Computed values

| Compound | Symmetry | Case | Theory | Result |
|---|---|---|---|---|
| Ti2Nb2MoCo3 | P4/mmm | 4 + 4 superlattice | PET-OMat-S (machine-learned potential) | Hill-averaged shear modulus G_H 51.36 GPa; Young's modulus E in the Hill approximation 139.9 GPa; elastic stiffness c11 241.9 GPa; elastic stiffness c12 146.1 GPa; elastic stiffness c13 124.2 GPa; elastic stiffness c33 243.7 GPa |
| BaCuSb | P63/mmc | - | PBEsol | elastic stiffness c44 31.22 GPa; ν (Hill average) 0.241; polycrystalline longitudinal sound velocity 3.810 km/s; polycrystalline shear wave velocity 2.224 km/s; θ_D from elastic constants 241.7 K |